Calculations on orthorhombic RhGeO$_{4}$ [Cmmm] (-1% uniaxial strain along [010]) with GGA-PBEsol yield a density of states within about 0.2 eV of the Fermi level of 0.469 states/eV per atom, an energy relative to the unstrained cell of 1.605 meV/atom and a uniaxial stress, positive in tension of -5.463 GPa. With HSE, we obtain for tetragonal Ba$_{2}$TlSbO$_{6}$ [I4/m] (remark: without LO-TO splitting) a top optical phonon of 727 cm-1. Calculations on tetragonal Nb$_{3}$S$_{2}$ [I4/mmm] with r²SCAN+rVV10+SOC yield a density of states within about 0.4 eV of the Fermi level of 0.523 states/eV per atom. With PET-OMAD-S (machine-learned potential), we obtain for tetragonal Zr$_{4}$Si$_{4}$Se$_{3}$S [I4mm] an energy of formation of -1.22 eV/atom. With PET-OMat-S (machine-learned potential), we obtain for rhombohedral AcTlSe$_{2}$ [R$\bar{3}$m] a volume of 35.0 Å³/atom. With HSE, we obtain for monoclinic Sr$_{2}$ZnAsBi [P2$_{1}$/m] (on the lattice of Sr2ZnPBi) a theoretical smallest direct gap of 0.729 eV. Calculations on cubic HfZr$_{3}$O [Pm$\bar{3}$m] with GGA-PBEsol yield an energy of formation of -1.18 eV/atom. Calculations on tetragonal NiAgIn$_{4}$ [P4/mmm] (at 1.5 GPa) with HSE yield a density of states within about 0.2 eV of the Fermi level of 0.281 states/eV per atom. With DFT-LDA, we obtain for orthorhombic YZn$_{2}$Al [Amm2] a density of states within about 0.2 eV of the Fermi level of 0.360 states/eV per atom. With HSE, we obtain for tetragonal Ru$_{4}$NiAl$_{5}$ [P4/mmm] a theoretical band gap of 0.00 eV. Calculations on orthorhombic Na$_{2}$HgBr$_{2}$Cl$_{2}$ [Cmmm] with DFT-LDA yield a mean electron mass of 0.31 m_e. With GGA-PBEsol, we obtain for monoclinic La$_{6}$Sb$_{3}$Se$_{2}$S [C2/m] an energy of formation of -1.64 eV/atom. Calculations on tetragonal TiRh$_{2}$Al$_{3}$ [P4/mmm] (+0.75% biaxial strain in the (001) plane) with r²SCAN yield a lowest optical phonon at the zone centre (negative if imaginary) of 116.3 cm⁻¹. Calculations on KYSe2 [C2/m] with TM yield a volume of 28.8 Å³/atom. With vdW-DF2, we obtain for orthorhombic HgZn$_{3}$STe$_{3}$ [Amm2] a theoretical band gap of 0.00 eV. With AM05, we obtain for trigonal AlPbO$_{3}$ [P$\bar{3}$1m] a theoretical band gap of 0.35 eV. With r²SCAN+D3(BJ), we obtain for orthorhombic CdSiPAs [I2$_{1}$2$_{1}$2$_{1}$] an energy of formation of -0.23 eV/atom. With HSEsol, we obtain for orthorhombic CoCuAl$_{2}$ [Imm2] a volume of 11.9 Å³/atom. With r²SCAN, we obtain for rhombohedral Al$_{2}$B$_{5}$N$_{6}$P [R3m] (-1.5% biaxial strain in the (0001) plane) a strain normal to the (0001) plane of 0.468 %. With r²SCAN, we obtain for Mn2InGe [P4/mmm] (remark: doubtful: it relaxed to a cell whose proportions differ from the given one's by over 8%) a volume of 17.1 Å³/atom. With PET-MAD-S 1.6 (machine-learned potential), we obtain for Ti2CSi [Pmc21] a bulk modulus of 198 GPa. With GGA-PBEsol, we obtain for cubic RbVN$_{2}$ [Fd$\bar{3}$m] a shear modulus (Hill average) of 37.05 GPa, a Young's modulus (Hill average) of 100.0 GPa, an elastic constant C11 of 141.2 GPa, an elastic constant C12 of 96.18 GPa, an elastic constant C44 of 51.71 GPa and a Poisson's ratio (Hill average) of 0.350. Calculations on orthorhombic SrPdRuGe$_{2}$ [F222] with vdW-DF2 yield a volume of 21.7 Å³/atom. With r²SCAN, we obtain for cubic CuAg$_{3}$ [Pm$\bar{3}$m] (on the lattice of PdAg3) a mean distance to the nearest neighbour of 2.863 Å and a mean distance from the Cu site to its 12 nearest neighbours of 2.863 Å. Calculations on orthorhombic CaAl$_{2}$Se$_{3}$S [Ccc2] with GGA-PBEsol yield an energy of formation of -1.25 eV/atom. Calculations on cubic Cu$_{3}$AuI$_{4}$ [P$\bar{4}$3m] with N12 (remark: doubtful) yield a mean electronic relative permittivity of 6.657 and a long-wavelength refractive index (mean over directions) of 2.580. With N12-SX, we obtain for filled beta-cristobalite-type CsTaN$_{2}$ a mean electron mass of 0.40 m_e. Calculations on tetragonal Ti$_{2}$CuAs$_{4}$ [P$\bar{4}$m2] with GGA-PBEsol yield a volume of 16.4 Å³/atom. With PET-MAD-S 1.6 (machine-learned potential), we obtain for tetragonal Al$_{2}$Se$_{5}$ [I4/m] (-1% uniaxial strain along [100]) a volume of 25.0 Å³/atom. With r²SCAN, we obtain for tetragonal YInGa$_{2}$N$_{4}$ [I$\bar{4}$] (-2.4% biaxial strain in the (001) plane) a strain normal to the (001) plane of 3.678 %. Calculations on Te2O3F2 [P-1] (+1% biaxial strain in the (001) plane) with HSE06+D3(BJ) yield a volume of 14.5 Å³/atom. Calculations on hexagonal Ti$_{3}$Ir$_{2}$NiAl$_{3}$ [P$\bar{6}$2m] (+4.5% biaxial strain in the (0001) plane) with r²SCAN (remark: without LO-TO splitting) yield a top optical phonon of 329 cm-1.